With r²SCAN ΔSCF on r²SCAN+rVV10 geometries, we obtain for a surface Al atom (bonded to 6 Ni and 2 Al, and to O of the adsorbate; 0.2 Å above the adsorbate-free surface's top heavy atom) beside intact adsorbed AlMe2(OiPr) on clean NiAl(110) (surface coverage 1.08 nm⁻²) (remark: its lab check passed, but had no case like this) an Al 2p3/2 core-level shift with respect to the substrate line of 0.34 eV, an initial-state component of the Al 2p3/2 binding energy shift with respect to the substrate line of 0.31 eV and an Al 2p3/2 final-state shift vs. the substrate line of 0.03 eV.
Calculations on a surface Al atom (bonded to 6 O; 0.7 Å below the adsorbate-free surface's top heavy atom) beside reacted Cl2 (split into Cl (on O) and Cl (on Al)) on clean (0001)-oriented α-Al₂O₃ surface (surface coverage 0.73 nm⁻²) with r²SCAN ΔSCF on r²SCAN+rVV10 geometries (remark: its lab check passed, but had no case like this; other products may be lower) yield an Al 2p3/2 core-level shift with respect to the substrate line of 0.06 eV, an initial-state component of the Al 2p3/2 binding energy shift with respect to the substrate line of -0.08 eV and an Al 2p3/2 final-state shift vs. the substrate line of 0.14 eV.
With PBEsol ΔSCF on r²SCAN+rVV10 geometries, we obtain for an Al atom (in C2H6Al; bonded to 2 C, and to O of the surface) of reacted AlMe3 (split into C2H6Al (on O) and CH3 (on Si)) on amorphous SiO₂ with a surface Si-CH₃ density of 4.1 nm⁻² (surface coverage 0.69 nm⁻²) (remark: not checked against measurements; one small patch, and a learned potential made the glass; other products may be lower) a core-level shift (CLS) of Al 2p3/2 relative to aluminum coordinated to 3 C in the free AlMe3 molecule of -0.20 eV.
Calculations on a surface Al atom (bonded to 6 Ru and 4 Al, and to Cl of the adsorbate; level with the adsorbate-free surface's top heavy atom; one of 2 alike) beside reacted SnCl4 (split into Cl2Sn (on Ru) and 2 × Cl (on Al and Ru)) on bare RuAl(110) (coverage 1.00 per nm²) with r²SCAN ΔSCF on r²SCAN+rVV10 geometries (remark: its lab check passed, but had no case like this; other products may be lower) yield an Al 2p3/2 core-level shift with respect to the substrate line of 0.70 eV, an initial-state component of the Al 2p3/2 binding energy shift with respect to the substrate line of 0.80 eV and an Al 2p3/2 final-state shift vs. the substrate line of -0.10 eV.
Calculations on a surface Al atom (bonded to 3 N, and to O of the adsorbate; 0.1 Å above the adsorbate-free surface's top heavy atom) beside reacted MoO2Cl2 (split into ClMoO2 (on Al and N) and Cl (on Al)) on clean AlN(10-10) (surface coverage 1.08 nm⁻²) with HSE06 ΔSCF on r²SCAN+rVV10 geometries (remark: its lab check passed, but had no case like this; other products may be lower) yield an Al 2p3/2 core-level shift with respect to the substrate line of 0.83 eV.